Calculated properties

crystal & symmetry & case & theory & remark & result \\
\hline
4H-CSi & P6$_{3}$mc, No. 186 & Si$_\text{C}$–Mg$_\text{Si}$ center, cubic-like C and Si lattice sites, q = +2: m$_{tot}$ = 2 μ_B, q = +1: m$_{tot}$ = 1 μ_B, metastable geometry used for q = +1 & HSE06 & one charge is never the lowest (negative U); it has rearranged away from the named sites; from an extrapolated curve; such barriers missed their lab check, and real ones can be far lower & classical electron trapping barrier from configuration-coordinate potential energy curves, defect charge +2 before capture 0.50 eV \\
TaN & P-6m2 & cleavage through a sheet of interstitial O in the (10-10) plane, WC-type structure, 2.95 O per nm² or 1 per 4 primitive cells of the plane, neutral cell, cut between atomic planes 1.70 Å apart, with N outermost on one side and Ta on the other & RPBE on rescaled r2SCAN geometries & not checked against measurements; may be of another magnetic state & change in rigid work of separation per O atom relative to the pure crystal -2.72 eV; ideal cleavage strength (rigid separation, estimated at the opening where the r2SCAN stress peaks) 44.9 GPa; relative change in cohesive strength vs. the pure crystal (estimated at the r2SCAN peak-stress separation) -18.9 % \\
amorphous indium-gallium oxide (3:1 In:Ga) & - & Ga atom (bonded to 6 O; to 5 O without the defect; 3.95 Å from the defect) at an O vacancy with one H 3.6 Å away (charge -1; as H on metal; the missing O was bonded to 3 In and 1 Ga; the metals nearest to the vacant site are Ga at 1.3 Å, In at 1.7 Å, In at 2.6 Å, In at 2.6 Å and In at 3.7 Å) & r2SCAN & such values missed their lab check; a learned potential made the glass; metals trap two of the electrons, and in HSE06 such forms are almost never as stable as charge +1 & ⁷¹Ga quadrupole coupling C_Q (eQV_zz/h) -4.5 MHz; η (EFG) 0.36 \\
clean (111) surface of iridium & - & band of the symmetric Ir-O stretch of O bonded to three Ir (one mode per cell) at the reacting site after the step MoO2Cl2 → MoOCl2* + O*, A$_{cell}$ = 1.0 nm² & PBEsol & the product may have lower forms & mean length of the bonds involved in the stretch 2.045 Å \\
amorphous phase of In-Ga-Zn-O with 3:1:1 cation stoichiometry & - & O atom (of a hydroxyl; neighbours In at 2.12 Å (which has 6 O), In at 2.25 Å (5 O), In at 2.61 Å (6 O); H at 0.978 Å; 0.98 Å from the defect) at an O vacancy holding two H (charge +2; as one H on metal and a hydroxyl; the missing O was bonded to 1 In and 2 Ga; nearest metals Ga at 1.9 Å, Ga at 2.2 Å, In at 2.8 Å, In at 3.4 Å and In at 3.5 Å) & LAK on r2SCAN geometries & such values missed their lab check; a learned potential made the glass & C_Q (e²qQ/h) of ¹⁷O -5.48 MHz; η (EFG) 0.27 \\
parallel bilayer of GaSe-type AlSe on ZrS$_{2}$ in AbC BccB stacking & - & stacking sequence read from the bottom up, capital letters denote anions, lattice-matched by strain & HSE06 on r2SCAN+rVV10 geometries & not checked against measurements & computed energy band gap 1.33 eV \\
amorphous Ga-Zn oxide (Ga:Zn = 2:1) & - & O atom (bonded to 2 Ga and 1 Zn; 3.32 Å from the defect) at an O vacancy (charge 0; the missing O was bonded to 2 Ga and 1 Zn; nearest metals Zn at 1.3 Å, Ga at 1.6 Å, Ga at 2.8 Å, Ga at 3.2 Å and Ga at 3.5 Å) & HSE06 on r2SCAN geometries & such values missed their lab check; a learned potential made the glass; includes a lasting rearrangement of the glass & C_Q (e²qQ/h) of ¹⁷O 3.34 MHz \\
monoclinic HfO$_{2}$ & P2$_{1}$/c, No. 14 & H$_\text{i}$–S$_\text{O}$ center, lowest-energy structure taken separately for each charge & HSE06 & not checked against measurements & minimum principal component of the elastic dipole tensor, charge state +1, Fermi level at the valence band maximum (positive for expansion) -0.1 eV; middle of the three eigenvalues of the elastic dipole P, charge state q = +1, Fermi level pinned at the VBM, P > 0 for expansion 10.0 eV; P$_{1}$ in the +1 charge state for E$_{F}$ = E$_{v}$ (elastic dipole principal values ordered P$_{1}$ ≥ P$_{2}$ ≥ P$_{3}$, positive for dilatation of the crystal) 22.8 eV \\
low-density a-InGaZnO$_{4}$ model with ρ = 5.24 g·cm⁻³ & - & O atom (neighbours Ga at 1.82 Å (which has 4 O), Zn at 1.94 Å (4 O), Zn at 1.96 Å (4 O)), defect-free, melt-quenched sample 7, broadened by 1 eV, energy scale aligned to the experimental peak of ZnO & r2SCAN with half a core hole & such values missed their lab check; a learned potential made the glass & O K-edge onset energy (σ = 0.25 Mb) 532.32 eV; O K-edge absorption centroid position in the 528–548 eV window 538.92 eV; E$_{peak}$ (O K-edge XAS, peak 1 of 2) 538.1 eV; O K-edge NEXAFS peak energy (2nd peak out of 2) 545.3 eV \\
silanol-terminated SiO$_{2}$(101) in the α-cristobalite structure, α$_{OH}$ = 4.9 OH/nm² (single silanols only) & - & reaction O-Mn(C5H5)* + H2O + H2O → O-Mn(OH)* + CpH + H2O (co-reactant's ligand exchange; following O-H* + MnCp2 → O-Mn(C5H5)* + CpH; the grafted Mn is bonded to one O and one OH of the surface), lateral cell area of 1.63 nm² & HSE06-D3(BJ)//r2SCAN+rVV10 & r2SCAN+rVV10 missed its lab check on barriers; a higher saddle may lie on the way; a second program differs on some of this step's energies; the reference surface isn't in its lowest form; the reference surface relaxed to a lower form & activation barrier from the adsorbed state 1.37 eV; transition-state energy relative to the separated reactants -0.30 eV; reverse activation barrier measured from the adsorbed final state 0.63 eV; E$_{a}$,overall incl. desorption (largest energy increase from any state to a later one) 1.87 eV \\
alpha-Al$_{2}$O$_{3}$ & R$\bar{3}$c, No. 167 & Y$_\text{Al}$–Ge$_\text{Al}$ center, lowest-energy structure taken separately for each charge & r2SCAN & not checked against measurements & minimum principal component of the elastic dipole tensor, charge state +1, Fermi level at the valence band maximum (positive for expansion) 19.5 eV; middle of the three eigenvalues of the elastic dipole P, charge state q = +1, Fermi level pinned at the VBM, P > 0 for expansion 24.4 eV; P$_{1}$ in the +1 charge state for E$_{F}$ = E$_{v}$ (elastic dipole principal values ordered P$_{1}$ ≥ P$_{2}$ ≥ P$_{3}$, positive for dilatation of the crystal) 24.4 eV \\
amorphous Ga-Zn oxide (Ga:Zn = 1:5) & - & Ga atom (with a share of the trapped electrons; neighbours O at 1.89, 1.90 and 1.91 Å; nearest metal Zn at 2.59 Å; 1.6 Å from the defect) at an O vacancy with one H 2.5 Å away (charge -1; as H on metal; the missing O was bonded to 1 Ga and 3 Zn; the metals nearest to the vacant site are Ga at 1.6 Å, Zn at 1.6 Å, Zn at 1.7 Å, Zn at 2.5 Å and Ga at 3.2 Å) & HSE06 ΔSCF on r2SCAN geometries & not checked against measurements; a learned potential made the glass; metals trap two of the electrons, and in HSE06 such forms are almost never as stable as charge +1; without the cell's charged background, about 0.2 eV higher per unit of positive charge & Ga 2p core-level shift (CLS) from the mean Ga binding energy in the pristine film -0.16 eV \\
h-BN & P63/mmc & Be on B's site next to C on B's site, at the measured lattice, charge -1, Cs symmetry & PBEsol & - & mean C–N distance (defect C to 2 N neighbours) 1.377 Å \\
amorphous In-Ga-Zn oxide (In:Ga:Zn = 1:4:1) & - & O atom (bonded to 1 In, 1 Ga and 1 Zn; 2.66 Å from the defect) at an O vacancy (charge +2; the missing O was bonded to 2 Ga and 1 Zn; nearest metals Zn at 2.0 Å, Ga at 2.4 Å, Ga at 3.0 Å, Zn at 3.5 Å and In at 3.6 Å) & HSE06 on r2SCAN geometries & such values missed their lab check; a learned potential made the glass & C_Q (e²qQ/h) of ¹⁷O 4.74 MHz \\
thermal ALD of ZrAl$_{3}$ on Al-terminated D0₂₃-ZrAl$_{3}$(110) from ZrF$_{4}$, then AlI$_{3}$, then H$_{2}$ & - & doses: 10 Pa for 2 s then 100 Pa for 10 s then 100 Pa for 10 s, with 5 s purges & a mean-field microkinetic model on r2SCAN+rVV10//rev-vdW-DF2 (worse than guessing on published processes) & this model missed its lab check; saturation is unsure, as dense layers rebuild the surface; no growth of ZrAl3, with solid AlF3 favoured; that may be false, as this functional puts deposition too far uphill & net Al GPC at 100 °C -0.0060 atoms/nm²; net Zr GPC at 100 °C 0.00 atoms/nm² \\
monoclinic Ga$_{2}$O$_{3}$ & - & S$_\text{O}$–Be$_\text{Ga}$ center, charge 0, spin 1/2, on the Ga site with 4 O at a mean 1.84 Å and the O site with 3 Ga at a mean 1.91 Å, about Cs symmetry, nucleus: Ga with 4 O at 1.83 to 1.87 Å, 3.25 Å from the atom with the most spin, mean of 2 alike & DD-PBE0 on HSE06 geometries & this charge is never the stable one; the isotropic part lacks core polarization & ⁶⁹Ga isotropic hyperfine coupling -12.3 MHz; dipolar hyperfine coupling T(⁶⁹Ga) (A∥ = A$_{iso}$ + 2T) 0.31 MHz \\
tetragonal Al$_{3}$Ta & I4/mmm, No. 139 & D0₂₂, (001)[110] shear, other stress components relaxed & RPBE & - & true (Cauchy) shear stress when sheared by 1.4% 1.39 GPa; true (Cauchy) shear stress when sheared by 3.5% 3.46 GPa; true (Cauchy) shear stress when sheared by 7% 6.78 GPa; true (Cauchy) shear stress when sheared by 10.5% 9.81 GPa; true (Cauchy) shear stress when sheared by 14% 12.4 GPa; true (Cauchy) shear stress when sheared by 17.5% 13.9 GPa \\
amorphous phase of In-Ga-Zn-O with 3:2:1 cation stoichiometry & - & O atom (bonded to 3 In and 1 Ga; 2.72 Å from the defect) at interstitial H (charge -1; as a hydroxyl; nearest metals Ga at 2.3 Å, Ga at 2.5 Å, In at 2.6 Å, In at 3.1 Å and In at 3.2 Å) & LAK on r2SCAN geometries & such values missed their lab check; a learned potential made the glass; metals trap two of the electrons, and in HSE06 such forms are almost never as stable as charge +1; includes a lasting rearrangement of the glass & C_Q (e²qQ/h) of ¹⁷O 2.48 MHz \\
amorphous indium-gallium oxide (1:5 In:Ga) & - & Ga atom (with a share of the trapped electrons; neighbours O at 1.93, 1.94 and 2.00 Å; nearest metal Ga at 2.41 Å; 2.58 Å from the defect) at interstitial H (charge -1; as a hydroxyl; nearest metals Ga at 2.3 Å, Ga at 2.5 Å, Ga at 2.6 Å, Ga at 2.7 Å and Ga at 2.9 Å) & LAK ΔSCF on r2SCAN geometries & not checked against measurements; a learned potential made the glass; metals trap two of the electrons, and in HSE06 such forms are almost never as stable as charge +1; includes a lasting rearrangement of the glass; without the cell's charged background, about 0.2 eV higher per unit of positive charge & Ga 2p core-level shift (CLS) from the mean Ga binding energy in the pristine film -0.46 eV \\
clean (111) surface of platinum & - & Si atom (in SiH; bonded to H, and to 3 Pt of the surface; one of 2 alike) of reacted Si2H6 (split into 2 × SiH (on Pt) and 4 × H (on Pt)), adsorbate coverage of 0.94 per nm² & r2SCAN ΔSCF on r2SCAN+rVV10 geometries & its lab check passed, but had no case like this; other products may be lower & Si 2p3/2 core-level binding energy relative to E$_{F}$ (calibrated against one experimental peak) 99.69 eV \\
ligand substitution in water (C$_{4}$H$_{2}$O$_{4}$²⁻ + [Fe(H$_{2}$O)$_{6}$]³⁺ ⇌ [Fe(C$_{4}$H$_{2}$O$_{4}$)(H$_{2}$O)$_{4}$]⁺ + 2 H$_{2}$O) & - & ligand, in any protonation state: maleate & ωB97M-V/SMD//B3LYP-D4 with 12 explicit outer waters & this method missed its lab check; the method's mean absolute error on like measurements is 2.5 log units & log10 of the stability constant at 25 °C 7.9; standard molar Gibbs energy of reaction at 25 °C -45.1 kJ/mol \\
amorphous phase of In-Ga-Zn-O with 1:2:1 cation stoichiometry & - & O atom (bonded to 1 In, 2 Ga and 1 Zn at 1.90 to 2.23 Å), pristine, quenched model 5 & r2SCAN & such values missed their lab check; a learned potential made the glass & C_Q (e²qQ/h) of ¹⁷O 2.36 MHz; η (EFG) 0.84 \\
clean (100)-oriented TiN surface & - & surface Ti atom (bonded to 5 N, and to C of the adsorbate; 0.1 Å below the adsorbate-free surface's top heavy atom) beside intact adsorbed MgCp2, adsorbate coverage of 0.86 per nm² & r2SCAN ΔSCF on r2SCAN+rVV10 geometries & its lab check passed, but had no case like this; partly dissociated, with a bond stretched by over 18% & ΔE$_{B}$(Ti 2p3/2) relative to the substrate line 0.13 eV; Ti 2p3/2 BE shift from the substrate line (initial-state part only) 0.21 eV; final-state (screening) contribution to the Ti 2p3/2 binding energy shift from the substrate line -0.08 eV \\
GaF$_{3}$(01$\bar{1}$2) with one added GaF$_{3}$ unit & - & ligand transfer F* + Hacac → acac* + HF, which hands acac to the added Ga atom (originally bonded to 6 F), A = 2.01 nm² per surface cell & ωB97M-V//r2SCAN+rVV10 & r2SCAN+rVV10 missed its lab check on barriers; a bond has opened before the start, over an unknown barrier; a higher saddle may lie on the way; the barrier may be largely the molecule's release from another site & intrinsic activation energy (relative to the adsorbed reactant) 1.56 eV; transition-state energy relative to the separated reactants -0.64 eV; reverse reaction barrier with the products still adsorbed 0.33 eV \\
amorphous indium-zinc oxide (1:2 In:Zn) & - & Zn atom (bonded to 4 O; 2.46 Å from the defect) at an O vacancy holding two H (charge +2; as one H on metal and a hydroxyl; the missing O was bonded to 2 In and 1 Zn; nearest metals Zn at 1.9 Å, In at 2.0 Å, In at 2.0 Å, In at 3.2 Å and Zn at 3.9 Å) & r2SCAN & not checked against measurements; a learned potential made the glass; without the cell's charged background, about 0.2 eV higher per unit of positive charge; with the core hole its sign may differ & initial-state ΔBE(Zn 1s) vs. the Zn mean in the defect-free film 0.09 eV; Zn 1s binding energy shift in the initial-state approximation, relative to the same atom without the defect 0.30 eV \\
(001) surface of SnF$_{4}$ & - & reaction Sn(CH3COO)2* + F* + CH3COOH(g) → Sn(CH3COO)3* + HF(g) at a top Sn atom (originally bonded to 6 F), A = 1.65 nm² per surface cell & ωB97M-V//r2SCAN+rVV10 & not checked against measurements & ΔE$_{uptake}$ of the ligand -0.04 eV \\
perovskite BaZrO3 with 1 Al for Zr and 1 F for O in 8 formula units & - & lowest arrangement found, stress-free, space group P4, pseudocubic axes a ≤ b ≤ c, single domain at 0 K and fixed strain & LDA & the same calculation in r2SCAN+rVV10 missed its lab check; its symmetry isn't settled & ⟨ε$_{s}$⟩ 41.5; a-axis static dielectric constant 40.1; static permittivity in the b direction 40.1; static k value in the c direction 44.3 \\
atomic F on the Al-terminated NiAl(100) surface & - & 1.5 F atoms/nm², most stable site & BEEF-vdW on rescaled rev-vdW-DF2 geometries & the same calculation in rev-vdW-DF2 missed its lab check on pure metals; the clean slab may be magnetic & adsorption energy of F referenced to gaseous HF minus ½ H$_{2}$, negative if exothermic -2.29 eV \\
zinc blende Zn$_{0.67}$Mg$_{0.33}$O doped with In on 8.33% of cation sites, charge-compensated by cation vacancies on 4.17% of cation sites & - & no applied stress, one SQS realization with cell contents Zn$_{26}$Mg$_{16}$In$_{4}$O$_{48}$ & PBEsol & not checked against measurements & cell length a 4.596 Å \\
the reaction CH3CH2CHC* → CH3CHCHC* + H* on Si/Ti-terminated C54-TiSi2(131) (axes a < b < c) & - & - & RPBE//rev-vdW-DF2 & not checked against measurements & ΔE of reaction with adsorbates at infinite separation 0.25 eV \\
gaseous BF3(NCMe) & - & name: (acetonitrile)trifluoroboron & binary-encounter-Bethe (BEB) theory on G0W0 levels//ωB97X-D3(BJ) & this method missed its lab check & maximum of the total ionization cross section σ$_{ion}$(E) for electron collisions 10.8 Å² \\
ordered Hf$_{0.5}$Zr$_{0.5}$O$_{2}$ & Pc, No. 7 & Cr$_\text{Hf}$ center, polar orthorhombic phase, Hf and Zr in alternate (001) planes, charge -2, spin 2, about C1 symmetry, nucleus: O with 1 Cr at 2.05 Å, 1 Hf at 2.07 Å and 1 Zr at 2.07 Å, 2.05 Å from the atom with the most spin & HSE06 & - & smallest-magnitude principal value of the ¹⁷O hyperfine tensor 1.76 MHz; oxygen-17 hyperfine interaction tensor eigenvalue with the middle absolute value 2.14 MHz; ¹⁷O principal hyperfine coupling constant (largest in magnitude) 3.07 MHz; A$_{iso}$^core(¹⁷O) -0.15 MHz \\